Calculated properties

1. monoclinic HfO2 (space group P2_1/c), Li(i)-Lu(Hf) pair, charge +1, spin 1/2, about C1 symmetry, nucleus: O with 1 Li at 1.80 Å, 2 Hf at 2.05 to 2.16 Å and 1 Lu at 2.21 Å, 2.82 Å from the atom with the most spin: DD-PBE0 on HSE06 geometries (remark: the sign means little, as η is near 1) eQV_zz/h at the ¹⁷O nucleus 0.90 MHz